r²SCAN gives Al2Ni5Si in Pbam, #55 a states at the Fermi level of 0.60 per eV per atom. r²SCAN gives Ni21B6Sb2 in Fm-3m a states at the Fermi level of 0.61 per eV per atom. r²SCAN gives Sc5CCl8 in C2/m, #12 a states at the Fermi level of 0.31 per eV per atom. r²SCAN gives Nb2Sc2C3 in C2/m, #12 a states at the Fermi level of 0.46 per eV per atom. r²SCAN gives VNi6 in R-3m a states at the Fermi level of 0.92 per eV per atom. r²SCAN predicts that In3AuY3 in C2/m, #12 has a states at the Fermi level of 0.48 per eV per atom. r²SCAN gives CuNiFe in P4/nmm, #129 a states at the Fermi level of 0.77 per eV per atom. r²SCAN predicts that Al3PdRu2 in Cmmm, #65 has a states at the Fermi level of 0.19 per eV per atom. r²SCAN gives AlV in Cmmm, #65 a states at the Fermi level of 0.37 per eV per atom. r²SCAN predicts that L12 YAl3 in Pm-3m has a states at the Fermi level of 0.27 per eV per atom. r²SCAN gives In5Pd6Zr in Immm, #71 a states at the Fermi level of 0.34 per eV per atom. r²SCAN predicts that ordered In0.5Ga0.5 in Pmmn, #59 has a states at the Fermi level of 0.40 per eV per atom.